formula; case; method; remark; ⁷⁵As isotropic hfcc [MHz]; ⁷⁵As anisotropic hyperfine constant b (A∥ = a + 2b) [MHz]
cubic gallium(III) arsenide; platinum at the gallium position (Pt_Ga), charge 0, spin 3/2, about Td symmetry, nucleus: As with 4 Ga at 2.45 to 2.46 Å, 6.18 Å from the atom with the most spin, mean of 12 alike; DFT-HSE06; "the ground state is unsure; the isotropic part lacks core polarization; in a test radical the isotropic part was over 25% off the all-electron value"; 14.4; 3.73